compound  space group  system  theory  remark  result
4H-silicon carbide  P63mc, No. 186  Ag incorporated on the Si sublattice, 4H polytype, charge -1, spin 1, on the hexagonal site of Si, about C3v symmetry, nucleus: Si with 4 C at 1.84 to 1.90 Å, 1.84 Å from the atom with the most spin, mean of 6 alike  PBEsol on HSE06 geometries  -  spin density integrated over the atom's Voronoi cell 0.019 electrons
2H-tungsten diselenide  P63/mmc, No. 194  N incorporated on the Se sublattice next to a Se monovacancy, 2H polytype, at the measured lattice, charge 0, C1 but nearly C3v symmetry, local vibrational mode: the 3rd highest of 3  r²SCAN  -  isotopic shift in harmonic frequency on replacing the defect's ¹⁴N with ¹⁵N -12.6 cm-1
product-side complex on the gas-phase ligand-exchange pathway from WH2(O)Cl2 + AlH3 to WH3(O)Cl + AlH2Cl  -  singlet state  ωB97M-V//ωB97X-D3(BJ) (ωB97X-V for some structures)  not checked against measurements  enthalpy relative to the separated reactants at 298 K -177.7 kJ/mol
the reaction CoCp(CO)2* → Co(CO)2* + (Cp)* on Si-terminated CoSi2(111) precovered with 8.1 H per nm²  -  1.49 nm² cell  harmonic transition-state theory on r2SCAN+rVV10//rev-vdW-DF2  the same calculation in rev-vdW-DF2 missed its lab check on clean surfaces' barriers; the layer has a lower arrangement that the search missed; DFT didn't follow the whole path; may be too fast, as any rise to the separated fragments isn't counted  log10 of the forward rate constant in s⁻¹ at 200 °C 4.7; log10 of the forward rate constant in s⁻¹ at 300 °C 6.1; log10 of the forward rate constant in s⁻¹ at 400 °C 7.2; log10 of the reactive sticking coefficient at 300 °C, neglecting site blocking by the layer -1.3
ZnTe (F-43m) with Br on 6.25% of the Te sites (1.1×10²¹ cm⁻³)  -  periodic array of neutral dopants, at the undoped r2SCAN+rVV10 lattice, no spin-orbit coupling  TASK on r2SCAN geometries  not checked against measurements  CBM-referenced L-valley energy of the dopant-free host 0.263 eV; L-valley energy relative to the conduction band edge (doped minus undoped) 0.193 eV
amorphous InGaZnO_x (In/Ga/Zn molar ratio 2/3/1)  -  O atom (bonded to 1 In, 1 Ga and 1 Zn; 2.85 Å from the defect) at an O vacancy (charge 0; the missing O was bonded to 2 Ga and 1 Zn; nearest metals Ga at 1.5 Å, Zn at 1.8 Å, In at 2.5 Å, Ga at 3.0 Å and Zn at 3.2 Å)  r²SCAN  not checked against measurements; a learned potential made the glass; with the core hole its sign may differ  initial-state contribution to the O 1s binding energy shift from the average over O atoms in the defect-free film -0.39 eV; initial-state oxygen 1s core-electron binding energy minus that of the same atom without the defect -0.29 eV
hafnon (hafnium silicate)  -  P incorporated on the Si sublattice next to Y incorporated on the Hf sublattice, q = -1, S = 1/2, approximately C1 symmetry  PBEsol on HSE06 geometries  this charge is never the stable one  sum of Hf atomic spin populations 0.06 electrons; sum of O atomic spin populations 0.48 electrons; sum of P atomic spin populations 0.45 electrons; sum of Si atomic spin populations 0.01 electrons; sum of Y atomic spin populations 0.00 electrons
β-Si3N4(0001) surface with 6.0 NH2/nm² and 6.0 NH/nm²  -  reaction N-Ta(NMe2)4* + NH3 + NH3 → N-Ta(NH2)(NMe2)3* + HNMe2 + NH3 (co-reactant's ligand exchange; following N-H* + Ta(NMe2)5 → N-Ta(NMe2)4* + HNMe2; the grafted Ta is bonded to one NH of the surface), simulation box cross-sectional area: 1.50 nm2  transition-state theory on r2SCAN+rVV10  this method missed its lab check on barriers  log10 k for the surface reaction of the adsorbed reactant (k in s⁻¹, 100 °C) -0.7; log10 k for the surface reaction of the adsorbed reactant (k in s⁻¹, 200 °C) 1.5; log10 k for the surface reaction of the adsorbed reactant (k in s⁻¹, 300 °C) 2.9; log10 k for the surface reaction of the adsorbed reactant (k in s⁻¹, 400 °C) 3.9